Computed values

methylated amorphous SiO2 (a model of SiOCH), with 2.8 Si-CH3 and 1.4 OH per nm², reaction O-H* + Ru(PhEt)(Et-chd) → O-Ru(Et-chd)(PhEt·H)* (Ru(PhEt)(Et-chd) = (1-ethyl-1,4-cyclohexadiene)(ethylbenzene)ruthenium), 1.45 nm² cell; rev-vdW-DF2//r2SCAN+rVV10 (remark: r2SCAN+rVV10 missed its lab check on barriers; a lower path may exist; one patch of a glass that a learned potential made; the slab may have a lower form); activation energy from the adsorbed state: 1.36 eV; apparent activation energy relative to the separated reactants: 0.58 eV
Si(100)-(2×1):F with one F per dimer atom, etch step (*Ge)(*Si)(*SiF)SiF + HF(g) → (*Ge)(*SiF)SiF2 + *SiH (HF breaking the Si-Si back bond; Ge in place of one of the site's Si neighbours), simulation cell of 1.18 nm²; rev-vdW-DF2//r2SCAN+rVV10 (remark: r2SCAN+rVV10 missed its lab check on barriers); activation barrier relative to the adsorbed reactants: 1.48 eV; E_TS (relative to separated reactants): 1.12 eV; E_a,rev: 1.83 eV
amorphous Si₃N₄ with surface densities of 4.3 NH₂ and 4.3 NH per nm², reaction N-H* + Mo(PhEt)2 → N-Mo(PhEt)(PhEt·H)* (Mo(PhEt)2 = bis(ethylbenzene)molybdenum), A = 1.16 nm² per cell; optB88-vdW//r2SCAN+rVV10 (remark: r2SCAN+rVV10 missed its lab check on barriers; a lower path may exist; crowded by its periodic images; its edge-sharing tetrahedra may be unusually reactive; one patch of a glass that a learned potential made; the slab has a lower form); activation energy from the adsorbed state: 1.85 eV
SrTiO₃(001) (tetragonal phase, TiO₂ termination, no adsorbates), etch step *Ti + *OH + HBr(g) → *Ti-Br + H2O(g) (HBr turning OH into H2O, with its Br going to Ti; once the site has reacted with 1 HBr), surface area of 1.21 nm² per cell; RPBE//r2SCAN+rVV10 (remark: not checked against measurements; a barrierless path may exist; the reference surface relaxed to a lower form); activation barrier relative to the adsorbed state: 0.07 eV; E_TS relative to the separated reactants: 0.06 eV; E_TS − E_products(ads): 0.74 eV; maximum energy climb along the path through desorption, from any state to a later one: 0.49 eV
hydroxylated α-Al₂O₃ substrate, (0001) face, bridging OH site density 15.3 nm⁻², reaction O-H* + Ti(OiPr)4 → O-Ti(OiPr)3* + iPrOH (first ligand exchange), A = 1.37 nm² per surface cell; rev-vdW-DF2//r2SCAN+rVV10 (remark: r2SCAN+rVV10 missed its lab check on barriers); activation barrier relative to the adsorbed state: 0.93 eV; TS energy vs. separated reactants: -0.48 eV; barrier for the back reaction of the adsorbed products: 1.06 eV; overall barrier height, largest energy difference between any state and a later, higher one, counting desorption: 0.93 eV
Cl-passivated Si(001)-(2×1), reaction GeH4(g) + Cl* → GeH3* + HCl(g) (exchange with a surface group; the two bonds swap partners) at a surface Ge atom next to Ge, A = 2.36 nm² per surface cell; rev-vdW-DF2//r2SCAN+rVV10 (remark: not checked against measurements); activation barrier relative to the adsorbed state: 1.39 eV; TS energy vs. separated reactants: 1.26 eV; barrier for the back reaction of the adsorbed products: 1.04 eV
monoclinic ZrO₂(1̄11), hydroxylated (4.5 bridging OH per nm²), reaction C6H6N* + H* → aniline at a full inhibitor layer of aniline (bound by aniline + OH* → C6H6N* + H2O; 2.3 per nm²), A = 1.33 nm² per cell; HSE06-D3(BJ)//r2SCAN+rVV10 (remark: r2SCAN+rVV10 missed its lab check on layers' densities and losses); activation energy (E_act): 0.33 eV; reaction energy to the adsorbed products: -0.12 eV; ΔE_rxn (separated products): 1.80 eV; desorption energy E_des of the gas-phase product: 1.91 eV
bare a-HfO₂, reaction Hf(NMe2)4 → Hf(NMe2)3* + NMe2* (Hf(NMe2)4 = tetrakis(dimethylamido)hafnium), A = 1.19 nm² per cell; ωB97M-V//r2SCAN+rVV10 (remark: r2SCAN+rVV10 missed its lab check on barriers; one patch of a glass that a learned potential made; other bonds change too; the adsorbed molecule has a nearly broken bond); activation energy from the adsorbed state: 0.38 eV
H-passivated Ge(001)-(2×1), reaction SiH2Cl2(g) + H* → SiHCl2* + H2(g) (exchange with a surface group; the two bonds swap partners) at a surface Ge atom, A = 2.56 nm² per surface cell; ωB97M-V//r2SCAN+rVV10 (remark: not checked against measurements; a lower path may exist); activation barrier relative to the adsorbed state: 2.50 eV; TS energy vs. separated reactants: 2.15 eV; barrier for the back reaction of the adsorbed products: 2.69 eV; overall barrier height, largest energy difference between any state and a later, higher one, counting desorption: 2.50 eV
disordered RuO2 layer on Ru(0001), with 3.8 OH per nm² (a model of ruthenium's native oxide), reaction O-H* + WF6 → O-WF5* + HF, 1.57 nm² cell; RPBE//r2SCAN+rVV10 (remark: r2SCAN+rVV10 missed its lab check on barriers; a lower path may exist; includes a rearrangement of the surface; its electronic state is in doubt; one patch of a glass that a learned potential made); activation energy from the adsorbed state: 0.51 eV
native oxide of tungsten, modeled as amorphous WO₃ with 4.1 OH per nm², reaction Hf(MeCp)2Me2 → Hf(MeCp)2Me* + Me* (Hf(MeCp)2Me2 = dimethylbis(methylcyclopentadienyl)hafnium), A = 1.46 nm² per cell; rev-vdW-DF2//r2SCAN+rVV10 (remark: r2SCAN+rVV10 missed its lab check on barriers; one patch of a glass that a learned potential made); activation energy from the adsorbed state: 0.76 eV; apparent activation energy relative to the separated reactants: -0.11 eV
TiN(111) capped by 1 ML O in the next-layer N positions, with one in three O bearing H, reaction O-H* + MoCl5 → O-MoCl4* + HCl at a full inhibitor layer of trimethoxy(propyl)silane (bound by Si(nPr)(OMe)3 + H* → SiC5H13O2* + CH4O; 1.8 per nm²), A = 1.62 nm² per cell; r2SCAN+rVV10 (remark: not checked against measurements; from a constrained structure, not a true saddle; the adsorbed precursor is ionized, so this holds only at about one per cell); activation energy from the adsorbed state: 0.92 eV
bare Mo(110) surface, reaction ZnEt2 → C4H9Zn* + H* (by C-H scission; ZnEt2 = diethylzinc), A = 1.12 nm² per cell; optB88-vdW//r2SCAN+rVV10 (remark: r2SCAN+rVV10 missed its lab check on barriers); activation energy from the adsorbed state: 0.28 eV; apparent activation energy relative to the separated reactants: -1.40 eV
glassy Hf₂Si₂O₅N₂, reaction Hf-O + H2O → Hf-OH + H-O of one molecule with one Hf-O bond, for a single Hf–O bond of 2.11 Å chosen as representative, the attacked Hf having 4 O and 2 N nearest neighbours and the leaving O having 1 Si and 2 Hf, at 97° and 100° to the bond; r2SCAN on r2SCAN+rVV10 geometries (remark: barely checked against measurements; a learned potential made the glass; other bonds change too; probably about 0.2 eV too low, to judge by coupled cluster on molecules; the search is unsure in glasses with a metal; includes the molecule's move from another atom, where it may react more easily; the attacked bond doesn't fully break; a higher saddle may lie on the way); reaction barrier measured from the molecule's most stable state beside the bond: 1.78 eV
AlN(0001), with NH2 on three in four of the top Al atoms and NH3 on the rest, reaction N-H* + Mo(NMe2)4 → N-Mo(NMe2)3* + HNMe2 (Mo(NMe2)4 = tetrakis(dimethylamido)molybdenum), 1.00 nm² cell; HSE06-D3(BJ)//r2SCAN+rVV10 (remark: r2SCAN+rVV10 missed its lab check on barriers; a lower path may exist; crowded by its periodic images; its electronic state is in doubt; the polar slab has an unscreened field); activation energy from the adsorbed state: 1.64 eV; apparent activation energy relative to the separated reactants: 0.94 eV
bare W(110) surface, reaction Mo(C6H6)2 → C12H11Mo* + H* (by C-H scission) at a full inhibitor layer of butanethiol (bound by BuSH → C4H9* + S* + ½ H2; 2.7 per nm²), A = 1.48 nm² per cell; rev-vdW-DF2//r2SCAN+rVV10 (remark: not checked against measurements; from a constrained structure, not a true saddle; the inhibitors move aside, over an unknown barrier; the top may be a constrained point on the way into the layer; the true top may be higher); activation energy from the adsorbed state: 2.07 eV
bare Ir(111) surface, reaction SiMe3* → SiMe2* + Me* (further dissociation; following SiMe3(NMe2) → SiMe3* + NMe2*; the grafted Si is bonded to one Ir of the surface), A = 1.02 nm² per surface cell; rev-vdW-DF2//r2SCAN+rVV10 (remark: not checked against measurements); reaction barrier referenced to the starting point of the path: 0.41 eV; E_a,rev: 0.28 eV